Task: estimate the r2SCAN + T-matrix and Boltzmann transport result for interstitial Li in ZnInGaO4 in R3m (ordered approximant, net defect charge +1 e, 1×10²⁶ defects/m³, e-ph scattering omitted) (remark: this method missed its lab check on dopants that give free carriers; the defect's scattering is probably a little low; the real, disordered material conducts heat much less well).
Answer: mean defect-induced phonon scattering rate at 0.5 THz 0.016 ns⁻¹, mean defect-induced phonon scattering rate at 1 THz 0.27 ns⁻¹ and mean defect-induced phonon scattering rate at 1.5 THz 1.8 ns⁻¹

Task: estimate the HSE06 (partly with r2SCAN force constants) + T-matrix and Boltzmann transport result for Zn-site Cr in ZnO (q = +1, S = 3/2, without phonon–carrier scattering, n_def = 1×10²⁰ cm⁻³) (remark: the same calculation in r2SCAN missed its lab check on dopants that give free carriers; the defect's scattering is probably a little low; leaves out scattering by the defect's spin or reorientation; the longest shear waves are probably too slow).
Answer: mean defect-induced phonon scattering rate at 0.5 THz 0.095 ns⁻¹ and mean defect-induced phonon scattering rate at 1 THz 1.5 ns⁻¹

Q: What does r2SCAN + T-matrix and Boltzmann transport give for Hf-site Mn in monoclinic HfO2 (q = -2, S = 5/2, without phonon–carrier scattering, n_def = 1×10²⁰ cm⁻³) (remark: this method missed its lab check on dopants that give free carriers; the defect's scattering is probably a little low; leaves out scattering by the defect's spin or reorientation; the host's anharmonic force constants fit less well than usual)?
A: The mean defect-induced phonon scattering rate at 1.5 THz is 3.3 ns⁻¹, the mean defect-induced phonon scattering rate at 2 THz is 10 ns⁻¹, the mean defect-induced phonon scattering rate at 3 THz is 36 ns⁻¹, the mean defect-induced phonon scattering rate at 4 THz is 58 ns⁻¹, the mean defect-induced phonon scattering rate at 6 THz is 49 ns⁻¹ and the mean defect-induced phonon scattering rate at 8 THz is 90 ns⁻¹.

Task: estimate the HSE06 (partly with r2SCAN force constants) + T-matrix and Boltzmann transport result for Ga-site Mo in beta-Ga2O3 in C2/m (tetrahedral Ga site, charge state +1, 2 unpaired electrons, free-carrier scattering excluded, 1×10²⁰ cm⁻³ defects) (remark: the same calculation in r2SCAN missed its lab check on dopants that give free carriers; the defect's scattering is probably a little low; leaves out scattering by the defect's spin or reorientation; the longest shear waves are probably too slow).
Answer: mean defect-induced phonon scattering rate at 1 THz 1.9 ns⁻¹

Task: estimate the PBEsol (partly with r2SCAN force constants) + T-matrix and Boltzmann transport result for interstitial Ta in Si (q = +2, S = 3/2, without phonon–carrier scattering, n_def = 1×10²⁰ cm⁻³) (remark: the same calculation in r2SCAN missed its lab check on dopants that give free carriers; leaves out scattering by the defect's spin or reorientation).
Answer: mean defect-induced phonon scattering rate at 1 THz 1.7 ns⁻¹, mean defect-induced phonon scattering rate at 1.5 THz 12 ns⁻¹, mean defect-induced phonon scattering rate at 2 THz 65 ns⁻¹, mean defect-induced phonon scattering rate at 3 THz 210 ns⁻¹, mean defect-induced phonon scattering rate at 4 THz 160 ns⁻¹ and mean defect-induced phonon scattering rate at 6 THz 200 ns⁻¹

Task: estimate the PBEsol (partly with r2SCAN force constants) + T-matrix and Boltzmann transport result for Zn-site Ga in ZnTe (net charge +1 per defect, number density 1 x 10^20/cm^3, scattering by free charge carriers excluded) (remark: the same calculation in r2SCAN missed its lab check on dopants that give free carriers; the defect's scattering is probably a little low).
Answer: mean defect-induced phonon scattering rate at 0.5 THz 0.019 ns⁻¹, mean defect-induced phonon scattering rate at 1 THz 0.43 ns⁻¹, mean defect-induced phonon scattering rate at 1.5 THz 7.6 ns⁻¹ and mean defect-induced phonon scattering rate at 2 THz 6.2 ns⁻¹